First-principles data

Compound  Space group  Functional  Calculated band gap [eV]
TiNiSi-type LaPtSn  Pnma, no. 62  GGA-PBEsol  0.00